First-principles data

Sr₂OPo in P4/nmm, #129, +1.5% shear, axes [001] and [110] / DFT (r2SCAN) / lowest optical phonon at the zone centre (negative if imaginary): 40.37 cm⁻¹ / mean electronic relative permittivity: 5.282 / long-wavelength refractive index (mean over directions): 2.298
SnSrO₃ in Cmcm, #63 / r2SCAN+D3(BJ)-ATM / lowest optical phonon at the zone centre (negative if imaginary): 93.95 cm⁻¹ / mean electronic relative permittivity: 3.932 / long-wavelength refractive index (mean over directions): 1.983